{"formula": "MgZn2Al3Sb3Te3", "sg": "Cm", "xc": "HSE", "ΔEf [eV/atom]": -0.50}
{"formula": "ordered Al2Te2.5S0.5", "sg": "Cm", "xc": "GGA-PBEsol", "ΔEf [eV/atom]": -0.48}
{"formula": "Ni4Rh", "sg": "I4/mmm", "xc": "r²SCAN+rVV10", "remark": "doubtful: it includes the strain energy of another functional's geometry", "ΔEf [eV/atom]": 0.03}
{"formula": "TaWSe4", "sg": "Pmma", "case": "sheet, 1 layer", "xc": "optB86b-vdW", "remark": "doubtful: it includes the strain energy of another functional's geometry", "ΔEf [eV/atom]": -0.58}
{"formula": "NaBaSr3Ta3O12", "sg": "R-3m", "xc": "MACE-MPA-0 (machine-learned potential)", "ΔEf [eV/atom]": -3.02}
{"formula": "BiGaSb2Te6", "sg": "Cm", "case": "freestanding sheet, 1 layer", "xc": "BEEF-vdW", "remark": "doubtful: it includes the strain energy of another functional's geometry", "ΔEf [eV/atom]": -0.10}
{"formula": "Cd4Te2SSe", "sg": "Cm", "xc": "HSE", "ΔEf [eV/atom]": -0.64}
{"formula": "AlNi8", "sg": "I4/mmm", "xc": "GGA-PBEsol", "ΔEf [eV/atom]": -0.18}
{"formula": "MnFe2Ga", "sg": "Immm", "xc": "HSE", "remark": "doubtful: it includes the strain energy of another functional's geometry", "ΔEf [eV/atom]": 0.18}
{"formula": "MgPd8", "sg": "I4/mmm", "xc": "vdW-DF3-opt1", "remark": "doubtful: it includes the strain energy of another functional's geometry", "ΔEf [eV/atom]": -0.24}
{"formula": "O8SiTi2Zr", "sg": "Cmmm", "xc": "GGA-PBEsol", "ΔEf [eV/atom]": -3.05}
{"formula": "CrGaSe3", "sg": "P21/m", "xc": "HSE", "remark": "doubtful: it includes the strain energy of another functional's geometry", "ΔEf [eV/atom]": -0.75}
{"formula": "BiCa6N2Sb3Sc2", "sg": "C2", "xc": "r²SCAN", "ΔEf [eV/atom]": -1.35}
{"formula": "AuC2SV4", "sg": "P-6m2", "xc": "SevenNet-0 (machine-learned potential)", "ΔEf [eV/atom]": -0.57}
{"formula": "B4CrMo3", "sg": "Cm", "xc": "RPA@r²SCAN", "ΔEf [eV/atom]": -0.48}
{"formula": "Au5Pd4", "sg": "I4/mmm", "xc": "GGA-PBEsol", "ΔEf [eV/atom]": -0.08}
{"formula": "Ag2ClF2", "sg": "Fddd", "xc": "MS-PBEl", "remark": "doubtful: it includes the strain energy of another functional's geometry", "ΔEf [eV/atom]": -0.72}
{"formula": "Ga2IrV3Zr2", "sg": "Imm2", "xc": "GGA-PBEsol", "ΔEf [eV/atom]": -0.20}
{"formula": "SrCaPdNiAs4", "sg": "P1", "xc": "MACE-MPA-0 (machine-learned potential)", "ΔEf [eV/atom]": -0.74}
{"formula": "SSc6Sn2", "sg": "P-3m1", "xc": "MACE-MPA-0 (machine-learned potential)", "ΔEf [eV/atom]": -0.75}
{"formula": "HfMg3Pd6Ti2", "sg": "Cmmm", "xc": "r²SCAN-L", "ΔEf [eV/atom]": -0.60}
{"formula": "B2CoMo2", "sg": "Immm", "xc": "r²SCAN+rVV10", "ΔEf [eV/atom]": -0.48}
{"formula": "Mo3NbS8", "sg": "Cm", "xc": "rVV10", "ΔEf [eV/atom]": -1.02}
{"formula": "In2TeSe", "sg": "P-3m1", "xc": "PBEsol+D3(BJ)", "remark": "doubtful: it includes the strain energy of another functional's geometry", "ΔEf [eV/atom]": -0.28}
{"formula": "Ga2Se5", "sg": "C2/m", "xc": "HSE06+D3(BJ)", "ΔEf [eV/atom]": -0.46}
{"formula": "AsPSr2Zn", "sg": "Cmc21", "xc": "r²SCAN+D3(BJ)-ATM", "ΔEf [eV/atom]": -1.15}
{"formula": "Ni3Sr2", "sg": "Immm", "xc": "HSE", "remark": "doubtful: it includes the strain energy of another functional's geometry", "ΔEf [eV/atom]": 0.09}
{"formula": "BiBrPo", "sg": "P3m1", "xc": "MS0", "remark": "doubtful: it includes the strain energy of another functional's geometry", "ΔEf [eV/atom]": -0.42}
{"formula": "Fe5S4", "sg": "I4/m", "xc": "r²SCAN", "remark": "doubtful: it includes the strain energy of another functional's geometry", "ΔEf [eV/atom]": -0.15}
{"formula": "InSSbTe2", "sg": "Pm", "xc": "PET-MAD-S 1.6+D3(BJ) (machine-learned potential)", "ΔEf [eV/atom]": -0.38}
{"formula": "Ag2Ba3Sn2", "sg": "C2/m", "xc": "GGA-PBEsol", "ΔEf [eV/atom]": -0.49}
{"formula": "BaCdOPo", "sg": "P63mc", "xc": "GGA-PBEsol", "ΔEf [eV/atom]": -1.44}